* free-standing (111) slab of polar orthorhombic (Pca21) HfO2 with 6 cation layers, polar axis c, 1 OH⁻ on the positive face and 1 H⁺ on the negative face, with 2 Gd for Hf and 1 O vacancy per 45 Å² cell, dopants in the middle layers: r2SCAN+rVV10 (remark: not checked against measurements; the doped film is only metastable; sensitive to the arrangement of H; the k-mesh can miss a band edge; 4f levels left out) ionization potential (IP) on the positive-polarization side 6.53 eV, ionization potential of the negatively polarized surface 5.93 eV, electron affinity (positive polarization face) 2.14 eV, EA (negative polar face) 1.55 eV, theoretical band gap (counting any surface states) 4.4 eV
* M-phase (P21/c) ZrO2 (001) film with 6 layers of metal ions and vacuum on both sides, Ca-doped on Zr sites in a 2×1 cell, 1 Ca and 1 O vacancy per 54 Å² cell, bare, dopants in the middle layers: r2SCAN+rVV10 (remark: not checked against measurements; the doped film is only metastable; the k-mesh can miss a band edge) ionization potential (IP) at the face with the higher vacuum level 8.14 eV, ionization energy of the surface with the lower vacuum level 7.70 eV, electron affinity (EA) at the higher-vacuum-level face 4.30 eV, E_vac − E_CBM on the side where the vacuum level is lower 3.86 eV, theoretical band gap (counting any surface states) 3.8 eV